Computed values

SrCu2SbAs [P4/nmm] by r²SCAN => permittivity at 633 nm (ε1) 3.2, permittivity at 633 nm (ε2) 4.1
ScHf2Ni3 [P4/mmm] by r²SCAN => permittivity at 633 nm (ε1) 2.3, permittivity at 633 nm (ε2) 9.5